Calculated properties

r2SCAN predicts that trigonal SrGe<sub>8</sub> (0001) [P-3m1, #164] has a surface energy of 0.95 J/m².
PBEsol predicts that cubic CaNbPd<sub>6</sub> (1 0 0) [Fm-3m, #225] has a surface energy of 1.89 J/m².
r2SCAN+rVV10 gives orthorhombic Sr<sub>5</sub>As<sub>4</sub> (1 0 0) [Cmce, #64] a surface energy of 0.82 J/m².
r2SCAN+rVV10 gives tetragonal InO [I4/mmm, #139] a formation energy of -1.57 eV per atom.
HSE06 with independent particles, at long wavelengths predicts that triclinic MgRu<sub>2</sub>O<sub>8</sub> [P1, #1] has a long-wave birefringence by independent particles on HSE06's bands of 1.201 and a long-wave refractive index by independent particles on HSE06's bands of 2.79.
r2SCAN+rVV10 gives cubic NaBiSe<sub>2</sub> [Fd-3m, #227] a volume of 26.3 Å³ per atom.
AMSET without the carriers' screening of phonons (r2SCAN's bands fitted to HSE06's, with spin-orbit coupling) gives AgInTe2 [I-42d] (temperature: 600, bands: hse06, carriers: holes, doping: 19) a mobility of holes at 600 K by AMSET of 43 cm²/(V s), a mobility of holes at 600 K by AMSET along the second-best axis of 41 cm²/(V s), a share of polar phonons in the pure crystal's scattering of holes at 600 K of 90 %, a rate at which polar phonons scatter holes in the pure crystal at 600 K of 70.0 per ps, a mobility with 10¹⁹ holes per cm³ at 600 K by AMSET of 35 cm²/(V s) and a conductivity with 10¹⁹ holes per cm³ at 600 K by AMSET of 56 S/cm.
r2SCANh gives beta-Zn3(PO4)2 [P21/c] a formation energy of -2.16 eV per atom. Measurements on Zn3(PO4)2 (phase not stated) find a formation enthalpy of -2892 kJ/mol, or -2.306 eV/atom (298 K).